{"compound": "monoclinic ordered MoS0.5Te1.25Se0.25", "space_group": "Pm", "method": "DFT (LDA)", "electron effective mass [m0]": 0.58}
{"compound": "monoclinic Hf2ZrS4Se2", "space_group": "C2", "system": "ultrathin sheet, 2-layer-thick film", "method": "DFT-r2SCAN", "remark": "doubtful", "electron effective mass [m0]": 0.45}
{"compound": "orthorhombic ordered PbSnS1.5Te0.5", "space_group": "Amm2", "method": "r2SCAN+rVV10", "electron effective mass [m0]": 0.27}
{"compound": "monoclinic PoHgSe2", "space_group": "C2/m", "system": "ultrathin sheet, 2-layer-thick film", "method": "revTPSS", "remark": "doubtful", "electron effective mass [m0]": 0.38}
{"compound": "triclinic ordered AgGaSe1.75S0.25", "space_group": "P1", "method": "PBEsol+D3", "electron effective mass [m0]": 0.06}
{"compound": "tetragonal ordered MgSe0.25S0.25Te0.5", "space_group": "I-4", "method": "DFT-r2SCAN", "electron effective mass [m0]": 0.22}
{"compound": "cubic titanium indium gallium selenide Ti6InGaSe", "space_group": "F-43m", "method": "DFT-r2SCAN", "remark": "doubtful: the gap is so narrow that the bands may be inverted", "electron effective mass [m0]": 1.13}
{"compound": "orthorhombic barium magnesium germanide BaMgGe", "space_group": "Pnma", "method": "DFT-r2SCAN", "remark": "doubtful: the gap is so narrow that the bands may be inverted", "electron effective mass [m0]": 0.46}